First-principles data

DD-r2SCAN gives Va_C-B_Si in 4H-SiC (energetically preferred configuration in each charge state) (remark: not checked against measurements) a relaxation volume (charge state -1, electron reservoir at the VBM) of -6.3 Å3, a relaxation volume at charge -1, Fermi level at the bottom of the conduction band of -6.8 Å3, a dE_f/dε_∥ ((001) biaxial strain, tension positive, charge state -1, EF = E_VBM) of 311 meV/%, a minimum ∂E_form/∂ε over orientations, uniaxial tension along [100] with lateral relaxation, charge state -1, Fermi level at Ev of 32 meV/% and a formation energy change per unit tensile strain under [100] uniaxial stress, highest value over orientations, q = -1, EF at the valence band maximum of 249 meV/%.
r²SCAN gives the Liᵢ defect in HfO₂ (Pca2₁, orthorhombic) (in the energetically most favorable arrangement on its migration route) (remark: not checked against measurements) a relaxation volume (charge state +1, electron reservoir at the VBM) of 4.7 Å3 and a relaxation volume at charge +1, Fermi level at the bottom of the conduction band of 6.5 Å3.
HSE06 gives the Rh_Hf defect in HfZrO₄ (Pc, monoclinic) (alloy with ordered site occupancies, energetically preferred defect structure taken separately for each charge) (remark: not checked against measurements) a relaxation volume (charge state +1, electron reservoir at the VBM) of 1.1 Å3 and a relaxation volume at charge +1, Fermi level at the bottom of the conduction band of 2.9 Å3.
HSE06 gives N on O's site next to a vacancy of In in bixbyite In2O3 (Ia-3) (in its lowest form at each charge) (remark: not checked against measurements) a relaxation volume ΔV_rel of the 0 charge state of 3.2 Å3.
HSE06 gives the P_O defect in beta-Ga₂O₃ (C2/m, monoclinic) (energetically preferred configuration in each charge state) (remark: not checked against measurements) a relaxation volume (charge state -1, electron reservoir at the VBM) of 15.0 Å3, a relaxation volume at charge -1, Fermi level at the bottom of the conduction band of 7.6 Å3, a dE_f/dε_∥ ((001) biaxial strain, tension positive, charge state -1, EF = E_VBM) of -119 meV/% and a ∂E_form/∂ε for [100] uniaxial loading with free lateral relaxation, tensile strain positive, charge -1, Fermi energy at the VBM of 4 meV/%.
PBEsol predicts that the Ruᵢ defect in wurtzite GaN (P6₃mc, hexagonal) (in the energetically most favorable arrangement on its migration route) (remark: not checked against measurements) has a relaxation volume (charge state +2, electron reservoir at the VBM) of 13.9 Å3 and a relaxation volume at charge +2, Fermi level at the bottom of the conduction band of 25.1 Å3.
r²SCAN gives As on Si's site next to interstitial C in diamond cubic Si (Fd-3m) (in its lowest form at each charge) a relaxation volume (charge state -1, electron reservoir at the VBM) of 6.8 Å3, a relaxation volume at charge -1, Fermi level at the bottom of the conduction band of 9.7 Å3, a lowest (most negative or least positive) strain derivative of the formation energy among defect orientations, (001) biaxial tension, charge state -1, Fermi level at the valence band maximum of -154 meV/%, a maximum dE_f/dε over defect orientations for biaxial tensile strain in the (001) plane, q = -1, EF at the VBM of 152 meV/%, a minimum ∂E_form/∂ε over orientations, uniaxial tension along [110] with lateral relaxation, charge state -1, Fermi level at Ev of -90 meV/% and a formation energy change per unit tensile strain under [110] uniaxial stress, highest value over orientations, q = -1, EF at the valence band maximum of 108 meV/%.
HSE06 gives Ge on Al's site next to Si on Al's site in wurtzite AlN (P63mc) (in its lowest form at each charge) (remark: not checked against measurements) a relaxation volume (charge state -2, electron reservoir at the VBM) of 11.6 Å3, a relaxation volume at charge -2, Fermi level at the bottom of the conduction band of -2.4 Å3, a dE_f/dε_∥ ((001) biaxial strain, tension positive, charge state -2, EF = E_VBM) of -279 meV/%, a minimum ∂E_form/∂ε over orientations, uniaxial tension along [100] with lateral relaxation, charge state -2, Fermi level at Ev of -110 meV/% and a formation energy change per unit tensile strain under [100] uniaxial stress, highest value over orientations, q = -2, EF at the valence band maximum of -76 meV/%.
DD-r2SCAN predicts that Va_O-N_O in InGaZnO₄ (P2/m, monoclinic) (ordered cations, ground-state configuration in each charge state) (remark: not checked against measurements) has a relaxation volume (charge state -1, electron reservoir at the VBM) of -3.7 Å3, a relaxation volume at charge -1, Fermi level at the bottom of the conduction band of -7.4 Å3, a dE_f/dε_∥ ((001) biaxial strain, tension positive, charge state -1, EF = E_VBM) of 59 meV/% and a ∂E_form/∂ε for [100] uniaxial loading with free lateral relaxation, tensile strain positive, charge -1, Fermi energy at the VBM of 33 meV/%.
r²SCAN predicts that Va_Al-N_O in alpha-Al₂O₃ (energetically preferred configuration in each charge state) (remark: not checked against measurements) has a relaxation volume (charge state -1, electron reservoir at the VBM) of 3.8 Å3 and a relaxation volume at charge -1, Fermi level at the bottom of the conduction band of -4.2 Å3.